Computed values

crystal	symmetry	case	theory	remark	result
triclinic RbO8	P-1	-	r2SCAN+D3(BJ)	-	density of states within about 0.4 eV of the Fermi level 0.268 states/eV per atom; shear modulus (Hill average) 5.55 GPa; Young's modulus (Hill average) 15.27 GPa; Poisson's ratio (Hill average) 0.376
TaMoS2Se2	Pmc21	neutral Ta-on-Mo antisite, 24-atom cell, from the pure elements	PET-MAD-S 1.6 (machine-learned potential)	doubtful: it includes the strain energy of another functional's geometry	defect formation energy -0.47 eV
(101)-oriented tetragonal BaCu2P2 surface	I4/mmm	11.3 Å film	HSE06	-	work function 4.65 eV
hexagonal pentatitanium trisilicide	-	Pt_Si defect, 1 in 12	HSE06	-	substitution energy 0.58 eV
rhombohedral Sr2TeBr2	R-3m	-	optB88-vdW	-	energy of formation -2.20 eV per atom
(010)-oriented monoclinic Rb2H2Te surface	C2/c	11.8 Å film	r²SCAN	-	ionization potential 3.61 eV
Zr6AlAs2	-	(10-10) slab, about 13 Å thick (on the ordered crystal's own axes)	optB88-vdW	-	density of states within about 0.2 eV of the Fermi level 1.001 states/eV per atom
BaBiO3	P-1	Pb substituting for Bi (site 2 of 2), 1 in 6	WC	doubtful: it includes the strain energy of another functional's geometry	substitution energy 0.50 eV